* gaseous Ru(CO)3(PH3), name: tricarbonyl(phosphine)ruthenium: binary-encounter-Bethe (BEB) theory on Hartree-Fock orbitals with an ωB97M-V threshold (remark: not checked against measurements; Hartree-Fock's electronic state may differ from DFT's) total electron ionization cross section at 8 eV 0.0626 Å², total electron ionization cross section at 10 eV 0.576 Å², total electron ionization cross section at 12 eV 1.43 Å², total electron ionization cross section at 15 eV 2.85 Å², total electron ionization cross section at 20 eV 5.92 Å², total electron ionization cross section at 30 eV 11.4 Å²
* gaseous SnH3(NEt2), name: (diethylamido)trihydridotin: binary-encounter-Bethe (BEB) theory on Hartree-Fock orbitals with an ωB97M-V threshold (remark: not checked against measurements) total electron ionization cross section at 8 eV 0.0270 Å², total electron ionization cross section at 10 eV 0.433 Å², total electron ionization cross section at 12 eV 0.834 Å², total electron ionization cross section at 15 eV 2.59 Å², total electron ionization cross section at 20 eV 6.63 Å², total electron ionization cross section at 30 eV 12.5 Å²
* gaseous Rh(CO)(NH3), name: ammine(carbonyl)rhodium: binary-encounter-Bethe (BEB) theory on Hartree-Fock orbitals with an ωB97M-V threshold (remark: not checked against measurements; Hartree-Fock's electronic state may differ from DFT's) total electron ionization cross section at 8 eV 0.149 Å², total electron ionization cross section at 10 eV 0.660 Å², total electron ionization cross section at 12 eV 1.47 Å², total electron ionization cross section at 15 eV 2.73 Å², total electron ionization cross section at 20 eV 4.82 Å², total electron ionization cross section at 30 eV 8.18 Å²
* gaseous MoCp(CO)3, name: tricarbonyl(cyclopentadienyl)molybdenum: binary-encounter-Bethe (BEB) theory on Hartree-Fock orbitals with an ωB97M-V threshold (remark: not checked against measurements; its ionization threshold is unsure; Hartree-Fock's electronic state may differ from DFT's) total electron ionization cross section at 8 eV 0.0351 Å², total electron ionization cross section at 10 eV 0.641 Å², total electron ionization cross section at 12 eV 1.89 Å², total electron ionization cross section at 15 eV 3.63 Å², total electron ionization cross section at 20 eV 7.52 Å², total electron ionization cross section at 30 eV 14.5 Å²
* gaseous InMeEt, name: ethyl(methyl)indium: binary-encounter-Bethe (BEB) theory on Hartree-Fock orbitals with an ωB97M-V threshold (remark: not checked against measurements) total electron ionization cross section at 8 eV 0.289 Å², total electron ionization cross section at 10 eV 0.838 Å², total electron ionization cross section at 12 eV 1.51 Å², total electron ionization cross section at 15 eV 2.81 Å², total electron ionization cross section at 20 eV 5.70 Å², total electron ionization cross section at 30 eV 9.53 Å²
* gaseous Ni(NMe2)2, name: bis(dimethylamido)nickel: binary-encounter-Bethe (BEB) theory on Hartree-Fock orbitals with an ωB97M-V threshold (remark: not checked against measurements; its ionization threshold is unsure; Hartree-Fock's electronic state may differ from DFT's; a ground state's spin is unsure) total electron ionization cross section at 8 eV 0.130 Å², total electron ionization cross section at 10 eV 0.596 Å², total electron ionization cross section at 12 eV 1.27 Å², total electron ionization cross section at 15 eV 2.74 Å², total electron ionization cross section at 20 eV 6.37 Å², total electron ionization cross section at 30 eV 12.0 Å²
* gaseous InMe, name: methylindium: binary-encounter-Bethe (BEB) theory on Hartree-Fock orbitals with an ωB97M-V threshold (remark: not checked against measurements) total electron ionization cross section at 8 eV 0.143 Å², total electron ionization cross section at 10 eV 0.811 Å², total electron ionization cross section at 12 eV 1.39 Å², total electron ionization cross section at 15 eV 2.43 Å², total electron ionization cross section at 20 eV 4.15 Å², total electron ionization cross section at 30 eV 6.13 Å²
* gaseous AlCpH, name: (cyclopentadienyl)hydridoaluminium: binary-encounter-Bethe (BEB) theory on Hartree-Fock orbitals with an ωB97M-V threshold (remark: not checked against measurements) total electron ionization cross section at 8 eV 0.489 Å², total electron ionization cross section at 10 eV 1.18 Å², total electron ionization cross section at 12 eV 2.31 Å², total electron ionization cross section at 15 eV 3.99 Å², total electron ionization cross section at 20 eV 6.98 Å², total electron ionization cross section at 30 eV 11.2 Å²
* gaseous Cu(allyl), name: (allyl)copper: binary-encounter-Bethe (BEB) theory on Hartree-Fock orbitals with an ωB97M-V threshold (remark: not checked against measurements; Hartree-Fock's electronic state may differ from DFT's) total electron ionization cross section at 8 eV 0.0518 Å², total electron ionization cross section at 10 eV 0.531 Å², total electron ionization cross section at 12 eV 1.06 Å², total electron ionization cross section at 15 eV 2.11 Å², total electron ionization cross section at 20 eV 4.09 Å², total electron ionization cross section at 30 eV 7.04 Å²
* gaseous GaCl2(NMe3), name: dichloro(trimethylamine)gallium: binary-encounter-Bethe (BEB) theory on Hartree-Fock orbitals with an ωB97M-V threshold (remark: not checked against measurements) total electron ionization cross section at 8 eV 0.0597 Å², total electron ionization cross section at 10 eV 0.364 Å², total electron ionization cross section at 12 eV 0.757 Å², total electron ionization cross section at 15 eV 2.66 Å², total electron ionization cross section at 20 eV 6.76 Å², total electron ionization cross section at 30 eV 12.8 Å²
* gaseous AlH(NMe2), name: (dimethylamido)hydridoaluminium: binary-encounter-Bethe (BEB) theory on Hartree-Fock orbitals with an ωB97M-V threshold (remark: not checked against measurements) total electron ionization cross section at 8 eV 0.138 Å², total electron ionization cross section at 10 eV 0.672 Å², total electron ionization cross section at 12 eV 1.34 Å², total electron ionization cross section at 15 eV 2.57 Å², total electron ionization cross section at 20 eV 5.10 Å², total electron ionization cross section at 30 eV 8.58 Å²
* gaseous WF2(NH2), name: amidodifluorotungsten: binary-encounter-Bethe (BEB) theory on Hartree-Fock orbitals with an ωB97M-V threshold (remark: not checked against measurements; Hartree-Fock's electronic state may differ from DFT's; a ground state's spin is unsure) total electron ionization cross section at 8 eV 0.00750 Å², total electron ionization cross section at 10 eV 0.265 Å², total electron ionization cross section at 12 eV 0.701 Å², total electron ionization cross section at 15 eV 1.49 Å², total electron ionization cross section at 20 eV 2.90 Å², total electron ionization cross section at 30 eV 5.56 Å²
* gaseous GaMe(NHMe), name: methyl(methylamido)gallium: binary-encounter-Bethe (BEB) theory on Hartree-Fock orbitals with an ωB97M-V threshold (remark: not checked against measurements) total electron ionization cross section at 8 eV 0.105 Å², total electron ionization cross section at 10 eV 0.473 Å², total electron ionization cross section at 12 eV 1.07 Å², total electron ionization cross section at 15 eV 2.09 Å², total electron ionization cross section at 20 eV 4.56 Å², total electron ionization cross section at 30 eV 7.97 Å²
* gaseous Sn(tBu), name: (tert-butyl)tin: binary-encounter-Bethe (BEB) theory on Hartree-Fock orbitals with an ωB97M-V threshold (remark: not checked against measurements) total electron ionization cross section at 8 eV 0.513 Å², total electron ionization cross section at 10 eV 1.61 Å², total electron ionization cross section at 12 eV 2.58 Å², total electron ionization cross section at 15 eV 4.24 Å², total electron ionization cross section at 20 eV 7.69 Å², total electron ionization cross section at 30 eV 12.3 Å²
* gaseous Cu(PF3), name: (trifluorophosphine)copper: binary-encounter-Bethe (BEB) theory on Hartree-Fock orbitals with an ωB97M-V threshold (remark: not checked against measurements; Hartree-Fock's electronic state may differ from DFT's) total electron ionization cross section at 8 eV 0.495 Å², total electron ionization cross section at 10 eV 1.07 Å², total electron ionization cross section at 12 eV 1.51 Å², total electron ionization cross section at 15 eV 2.07 Å², total electron ionization cross section at 20 eV 2.96 Å², total electron ionization cross section at 30 eV 4.90 Å²
* gaseous BMe(AsH3), name: (arsine)(methyl)boron: binary-encounter-Bethe (BEB) theory on Hartree-Fock orbitals with an ωB97M-V threshold (remark: not checked against measurements; a ground state's spin is unsure) total electron ionization cross section at 8 eV 0.0423 Å², total electron ionization cross section at 10 eV 0.638 Å², total electron ionization cross section at 12 eV 1.35 Å², total electron ionization cross section at 15 eV 2.66 Å², total electron ionization cross section at 20 eV 5.27 Å², total electron ionization cross section at 30 eV 8.56 Å²
* gaseous Ir(hfac)(C2H4)2, name: bis(ethylene)(hexafluoroacetylacetonato)iridium: binary-encounter-Bethe (BEB) theory on Hartree-Fock orbitals with an ωB97M-V threshold (remark: not checked against measurements; Hartree-Fock's electronic state may differ from DFT's) total electron ionization cross section at 8 eV 0.0199 Å², total electron ionization cross section at 10 eV 0.346 Å², total electron ionization cross section at 12 eV 1.25 Å², total electron ionization cross section at 15 eV 3.36 Å², total electron ionization cross section at 20 eV 7.88 Å², total electron ionization cross section at 30 eV 17.1 Å²
* gaseous Ru(allyl)(CO)3, name: (allyl)tricarbonylruthenium: binary-encounter-Bethe (BEB) theory on Hartree-Fock orbitals with an ωB97M-V threshold (remark: not checked against measurements; Hartree-Fock's electronic state may differ from DFT's) total electron ionization cross section at 8 eV 0.0735 Å², total electron ionization cross section at 10 eV 0.352 Å², total electron ionization cross section at 12 eV 1.07 Å², total electron ionization cross section at 15 eV 2.55 Å², total electron ionization cross section at 20 eV 5.77 Å², total electron ionization cross section at 30 eV 11.9 Å²
* gaseous RhCp(CNMe), name: (cyclopentadienyl)(methyl isocyanide)rhodium: binary-encounter-Bethe (BEB) theory on Hartree-Fock orbitals with an ωB97M-V threshold (remark: not checked against measurements; Hartree-Fock's electronic state may differ from DFT's; a ground state's spin is unsure) total electron ionization cross section at 8 eV 0.523 Å², total electron ionization cross section at 10 eV 1.51 Å², total electron ionization cross section at 12 eV 2.81 Å², total electron ionization cross section at 15 eV 5.10 Å², total electron ionization cross section at 20 eV 9.61 Å², total electron ionization cross section at 30 eV 16.4 Å²
* gaseous Fe(CO)4(SMe2), name: tetracarbonyl(dimethyl sulfide)iron: binary-encounter-Bethe (BEB) theory on Hartree-Fock orbitals with an ωB97M-V threshold (remark: not checked against measurements; its ionization threshold is unsure; Hartree-Fock's electronic state may differ from DFT's) total electron ionization cross section at 8 eV 0.0748 Å², total electron ionization cross section at 10 eV 0.401 Å², total electron ionization cross section at 12 eV 0.877 Å², total electron ionization cross section at 15 eV 1.85 Å², total electron ionization cross section at 20 eV 4.96 Å², total electron ionization cross section at 30 eV 11.7 Å²
* gaseous In(NMe2)3, name: tris(dimethylamido)indium: binary-encounter-Bethe (BEB) theory on Hartree-Fock orbitals with an ωB97M-V threshold (remark: not checked against measurements) total electron ionization cross section at 8 eV 0.187 Å², total electron ionization cross section at 10 eV 1.13 Å², total electron ionization cross section at 12 eV 2.25 Å², total electron ionization cross section at 15 eV 4.48 Å², total electron ionization cross section at 20 eV 10.0 Å², total electron ionization cross section at 30 eV 18.5 Å²
* gaseous RhCp(cod), name: (1,5-cyclooctadiene)(cyclopentadienyl)rhodium: binary-encounter-Bethe (BEB) theory on Hartree-Fock orbitals with an ωB97M-V threshold (remark: not checked against measurements; Hartree-Fock's electronic state may differ from DFT's) total electron ionization cross section at 8 eV 0.257 Å², total electron ionization cross section at 10 eV 1.01 Å², total electron ionization cross section at 12 eV 2.60 Å², total electron ionization cross section at 15 eV 6.01 Å², total electron ionization cross section at 20 eV 13.2 Å², total electron ionization cross section at 30 eV 24.1 Å²
* gaseous B(NMe3), name: (trimethylamine)boron: binary-encounter-Bethe (BEB) theory on Hartree-Fock orbitals with an ωB97M-V threshold (remark: not checked against measurements) total electron ionization cross section at 8 eV 1.11 Å², total electron ionization cross section at 10 eV 2.03 Å², total electron ionization cross section at 12 eV 2.87 Å², total electron ionization cross section at 15 eV 3.86 Å², total electron ionization cross section at 20 eV 6.24 Å², total electron ionization cross section at 30 eV 9.97 Å²
* gaseous Si(OSiH3), name: (siloxo)silicon: binary-encounter-Bethe (BEB) theory on Hartree-Fock orbitals with an ωB97M-V threshold (remark: not checked against measurements) total electron ionization cross section at 8 eV 0.423 Å², total electron ionization cross section at 10 eV 0.941 Å², total electron ionization cross section at 12 eV 1.41 Å², total electron ionization cross section at 15 eV 2.49 Å², total electron ionization cross section at 20 eV 4.49 Å², total electron ionization cross section at 30 eV 7.17 Å²
* gaseous Sb(OMe)2, name: dimethoxoantimony: binary-encounter-Bethe (BEB) theory on Hartree-Fock orbitals with an ωB97M-V threshold (remark: not checked against measurements) total electron ionization cross section at 8 eV 0.0609 Å², total electron ionization cross section at 10 eV 0.415 Å², total electron ionization cross section at 12 eV 0.800 Å², total electron ionization cross section at 15 eV 1.98 Å², total electron ionization cross section at 20 eV 4.42 Å², total electron ionization cross section at 30 eV 8.34 Å²
* gaseous FeBr, name: iron monobromide: binary-encounter-Bethe (BEB) theory on Hartree-Fock orbitals with an ωB97M-V threshold (remark: not checked against measurements; Hartree-Fock's electronic state may differ from DFT's; a ground state's spin is unsure) total electron ionization cross section at 8 eV 0.0266 Å², total electron ionization cross section at 10 eV 0.400 Å², total electron ionization cross section at 12 eV 1.11 Å², total electron ionization cross section at 15 eV 2.64 Å², total electron ionization cross section at 20 eV 4.56 Å², total electron ionization cross section at 30 eV 6.67 Å²
* gaseous Ga(AsH3), name: (arsine)gallium: binary-encounter-Bethe (BEB) theory on Hartree-Fock orbitals with an ωB97M-V threshold (remark: not checked against measurements) total electron ionization cross section at 8 eV 1.24 Å², total electron ionization cross section at 10 eV 2.13 Å², total electron ionization cross section at 12 eV 3.09 Å², total electron ionization cross section at 15 eV 4.42 Å², total electron ionization cross section at 20 eV 6.60 Å², total electron ionization cross section at 30 eV 8.83 Å²
* gaseous Co(tmeda), name: (tetramethylethylenediamine)cobalt: binary-encounter-Bethe (BEB) theory on Hartree-Fock orbitals with an ωB97M-V threshold (remark: not checked against measurements; its ionization threshold is unsure; Hartree-Fock's electronic state may differ from DFT's; a ground state's spin is unsure) total electron ionization cross section at 8 eV 2.80 Å², total electron ionization cross section at 10 eV 3.88 Å², total electron ionization cross section at 12 eV 4.89 Å², total electron ionization cross section at 15 eV 6.52 Å², total electron ionization cross section at 20 eV 10.7 Å², total electron ionization cross section at 30 eV 17.4 Å²
* gaseous Zr(NH2)3, name: triamidozirconium: binary-encounter-Bethe (BEB) theory on Hartree-Fock orbitals with an ωB97M-V threshold (remark: not checked against measurements; Hartree-Fock's electronic state may differ from DFT's) total electron ionization cross section at 8 eV 0.607 Å², total electron ionization cross section at 10 eV 1.07 Å², total electron ionization cross section at 12 eV 1.95 Å², total electron ionization cross section at 15 eV 3.46 Å², total electron ionization cross section at 20 eV 6.13 Å², total electron ionization cross section at 30 eV 9.63 Å²
* gaseous InMe2, name: dimethylindium: binary-encounter-Bethe (BEB) theory on Hartree-Fock orbitals with an ωB97M-V threshold (remark: not checked against measurements) total electron ionization cross section at 8 eV 0.254 Å², total electron ionization cross section at 10 eV 0.742 Å², total electron ionization cross section at 12 eV 1.37 Å², total electron ionization cross section at 15 eV 2.42 Å², total electron ionization cross section at 20 eV 4.81 Å², total electron ionization cross section at 30 eV 7.78 Å²
* gaseous W(PH3), name: (phosphine)tungsten: binary-encounter-Bethe (BEB) theory on Hartree-Fock orbitals with an ωB97M-V threshold (remark: not checked against measurements; its ionization threshold is unsure; Hartree-Fock's electronic state may differ from DFT's; a ground state's spin is unsure) total electron ionization cross section at 8 eV 0.752 Å², total electron ionization cross section at 10 eV 1.94 Å², total electron ionization cross section at 12 eV 3.27 Å², total electron ionization cross section at 15 eV 4.94 Å², total electron ionization cross section at 20 eV 7.39 Å², total electron ionization cross section at 30 eV 10.1 Å²
* gaseous Si(NEt2)(OMe)2, name: (diethylamido)dimethoxosilicon: binary-encounter-Bethe (BEB) theory on Hartree-Fock orbitals with an ωB97M-V threshold (remark: not checked against measurements) total electron ionization cross section at 8 eV 0.161 Å², total electron ionization cross section at 10 eV 0.492 Å², total electron ionization cross section at 12 eV 0.958 Å², total electron ionization cross section at 15 eV 2.59 Å², total electron ionization cross section at 20 eV 7.26 Å², total electron ionization cross section at 30 eV 15.0 Å²